Compound	Space group	Method	Theoretical largest eigenvalue gap in the neighborhood of the Fermi level [eV]	Theoretical energy of the lowest unoccupied state relative to the highest occupied state [eV]
titanium orthosilicate	Cmmm, orthorhombic	TPSS	1.327	1.327
ordered Sc0.6In0.4N	C2/m, monoclinic	DFT (PBE)	1.416	1.416